DFT results

- ordered Ge₀.₂Si₀.₈C in Cm, no. 8, +4.5% biaxial strain in the (100) plane, other dimensions held: DFT-r2SCAN (remark: doubtful) E(ε) − E(0) 50.97 meV atom⁻¹